Calculations on F48KNbPd7Zn7 [P1, #1] with PBEsol yield a volume of 12.8 Å³ per atom.